First-principles data

r2SCAN predicts that Pt substituting for Ir in SrIr2Zn (R-3m) (1 in 16) has a substitution energy E_sub of -0.8 eV.

PBEsol predicts that S on the Cl site in a sheet of LiO2Cl (1 out of 8) has a substitution energy E_sub of -2.4 eV.

HSE06 predicts that In substituting for Cd (site 3 of 3) in MgCd7Te8 (I-42m) (1 in 14) (remark: doubtful: it includes the strain energy of another functional's geometry) has a substitution energy E_sub of 1.2 eV.

HSE06 gives Sb on the Ga site in chalcopyrite copper gallium telluride (1 out of 10) (remark: doubtful: it includes the strain energy of another functional's geometry) a substitution energy E_sub of 2.1 eV.